Formula, Space group, System, Functional, Remark, Result
Fe3Ge, I4/mmm, "double counting: fixed, kelvin: 600", "r2SCAN+DMFT at 600 K with a fixed double counting, paramagnetic", -, maximum single-axis long-lived local moment of the paramagnetic phase from DMFT 1.99 Bohr magnetons; maximum DMFT instantaneous local moment √⟨m_z²⟩ 2.41 Bohr magnetons
CoPd2Au2, I4/mmm, -, r2SCAN meta-GGA, -, K0 166 GPa
SrFeAsO, Cmc21, -, r2SCAN meta-GGA, -, net magnetization 0.00 μB per atom
(211) ScFe4Si2 surface, Pnnm, -, r2SCAN meta-GGA, -, E_vac − EF 4.27 eV
Cu2Au4O3, C2, -, r2SCAN meta-GGA, the magnetic order is undecided, maximum atomic magnetic moment μ_max 0.92 Bohr magnetons; volume magnetization μ0M 0.00 T; absolute value of the spin polarization at EF 0.00 %; E(lowest non-FM order) − E(FM) -30 meV per magnetic atom
CuGe2O5, P21/m, -, r2SCAN meta-GGA, -, maximum atomic magnetic moment μ_max 0.58 Bohr magnetons; volume magnetization μ0M 0.00 T; E(lowest non-FM order) − E(FM) -43 meV per magnetic atom
TiIrO4, P21/c, -, r2SCAN meta-GGA, -, net magnetization 0.00 μB per atom
chalcopyrite ZnSiSb2, -, no spin, r2SCAN+rVV10, -, atomic volume 27.1 A^3/atom
Co7Ni2Al, P4/mmm, -, r2SCAN meta-GGA, -, shear modulus μ 90 GPa; elastic modulus 234 GPa
Li2CuScN2, R-3m, -, DFT (PBEsol), -, atomic volume 10.1 A^3/atom
Fe3RhO6, Cm, -, r2SCAN+U, -, heat of formation -1.48 eV atom⁻¹
CoPd, P-6m2, -, OFR2, -, crystallographic density Dx 10.68 g/cm^3; Fermi-level density of states 0.94 per eV per atom
ZrTiO3, P21, -, r2SCAN+U, -, maximum atomic magnetic moment μ_max 0.44 Bohr magnetons; volume magnetization μ0M 0.00 T
MnNb15O11, P4/mmm, -, r2SCAN meta-GGA, -, atomic volume 13.6 A^3/atom
Nb5N4, Cm, -, r2SCAN meta-GGA, -, net magnetization 0.00 μB per atom
AgZn2InSe4, I-42m, -, r2SCAN+rVV10, -, crystallographic density Dx 5.59 g/cm^3; signed distance to the hull of all other phases (positive above) 15 meV atom⁻¹; atomisation energy per atom 3.15 eV atom⁻¹
PbHg2F6, P321, -, derived from DFT (r2SCAN), -, band gap of the r2SCAN starting point for G0W0 1.98 eV
V3Mn4Ga, R-3m, -, r2SCAN meta-GGA, -, heat of formation -0.28 eV atom⁻¹
InZr3N5, Pmma, -, r2SCAN meta-GGA, -, heat of formation -1.36 eV atom⁻¹
ZrNb2CrFe4, R3m, -, r2SCAN meta-GGA, -, atomic volume 14.4 A^3/atom
TiGe5, Pmma, -, r2SCAN meta-GGA, -, crystallographic density Dx 5.99 g/cm^3; signed distance to the hull of all other phases (positive above) 282 meV atom⁻¹; atomisation energy per atom 3.95 eV atom⁻¹; Fermi-level density of states 0.39 per eV per atom
(310) cubic Zr3N4 surface, -, -, r2SCAN meta-GGA, may be polar, specific surface energy 2.29 J/m2
ErNi2ScO5, P2/c, -, HSE06 hybrid DFT, 4f levels left out, theoretical energy band gap 4.53 eV
Cu3PdSbSe5, P212121, -, HSE06+D3, -, net magnetization 0.00 μB per atom
CsLiFeCrV2O9, P21/m, -, r2SCAN meta-GGA, -, crystallographic density Dx 3.65 g/cm^3; signed distance to the hull of all other phases (positive above) 18 meV atom⁻¹; atomisation energy per atom 5.40 eV atom⁻¹
Sc2OsCd, Pm-3m, -, r2SCAN+rVV10, -, crystallographic density Dx 8.75 g/cm^3; signed distance to the hull of all other phases (positive above) 38 meV atom⁻¹; atomisation energy per atom 5.03 eV atom⁻¹; Fermi-level density of states 0.48 per eV per atom
Ni3(AsO4)2, R-3m, -, r2SCAN+U, the crystal is unstable, reaction energy for O2 evolution 3.12 eV per molecule
Sc11ZrCo7B16, P6/mmm, -, r2SCAN meta-GGA, -, atomic volume 11.6 A^3/atom
Fe3AlO6, R3, -, HSE06 hybrid DFT, -, atomic volume 9.7 A^3/atom
Ba4CaScRuMoO12, Pmmn, -, r2SCAN+U+rVV10, -, K0 143 GPa
Pd3SnO5, P2/m, -, r2SCAN+rVV10, -, net magnetization 0.00 μB per atom
Th2GaP, Cmcm, -, r2SCAN meta-GGA, -, crystallographic density Dx 9.07 g/cm^3; signed distance to the hull of all other phases (positive above) 30 meV atom⁻¹; atomisation energy per atom 5.67 eV atom⁻¹; Fermi-level density of states 0.46 per eV per atom